Simulation summary

## Al2CuY (Cmcm)
r²SCAN results
interband imaginary permittivity ε″ at 3 eV: 13
interband imaginary permittivity ε″ at 5 eV: 7.4

## Al4Ba2CuSi3 (P-4m2)
r²SCAN results
interband imaginary permittivity ε″ at 0.5 eV: 64
interband imaginary permittivity ε″ at 0.75 eV: 33
interband imaginary permittivity ε″ at 1 eV: 30
interband imaginary permittivity ε″ at 1.25 eV: 26
interband imaginary permittivity ε″ at 1.5 eV: 24
interband imaginary permittivity ε″ at 2 eV: 20

## Pd3Ge (I4/mcm)
r²SCAN results
interband imaginary permittivity ε″ at 0.5 eV: 66
interband imaginary permittivity ε″ at 0.75 eV: 56
interband imaginary permittivity ε″ at 1 eV: 51
interband imaginary permittivity ε″ at 1.25 eV: 42
interband imaginary permittivity ε″ at 1.5 eV: 38
interband imaginary permittivity ε″ at 2 eV: 29

## La3Ni2Si3 (Cmcm)
r²SCAN results
interband imaginary permittivity ε″ at 0.5 eV: 49
interband imaginary permittivity ε″ at 0.75 eV: 38
interband imaginary permittivity ε″ at 1 eV: 27
interband imaginary permittivity ε″ at 1.25 eV: 23
interband imaginary permittivity ε″ at 1.5 eV: 18
interband imaginary permittivity ε″ at 2 eV: 15

## LaNiSb (I41md)
r²SCAN results
interband imaginary permittivity ε″ at 0.5 eV: 11
interband imaginary permittivity ε″ at 0.75 eV: 20
interband imaginary permittivity ε″ at 1 eV: 32
interband imaginary permittivity ε″ at 1.25 eV: 21
interband imaginary permittivity ε″ at 1.5 eV: 21
interband imaginary permittivity ε″ at 2 eV: 13

## GdSiTa (P4/nmm)
r²SCAN results
interband imaginary permittivity ε″ at 3 eV: 17
interband imaginary permittivity ε″ at 5 eV: 8.0

## La2Pt4AuAl3 (P-4m2)
r²SCAN results
interband imaginary permittivity ε″ at 0.5 eV: 108
interband imaginary permittivity ε″ at 0.75 eV: 63
interband imaginary permittivity ε″ at 1 eV: 39
interband imaginary permittivity ε″ at 1.25 eV: 25
interband imaginary permittivity ε″ at 1.5 eV: 19
interband imaginary permittivity ε″ at 2 eV: 14

## GaNbRh (P-62m)
r²SCAN results
interband imaginary permittivity ε″ at 0.5 eV: 34
interband imaginary permittivity ε″ at 0.75 eV: 25
interband imaginary permittivity ε″ at 1 eV: 27
interband imaginary permittivity ε″ at 1.25 eV: 32
interband imaginary permittivity ε″ at 1.5 eV: 32
interband imaginary permittivity ε″ at 2 eV: 33